{"formula": "(100)-oriented CrNa₃O₄ surface", "sg": "No. 121", "case": "film 12.5 angstroms in thickness", "xc": "GGA-PBEsol", "net magnetic moment [μB/atom]": 0.12}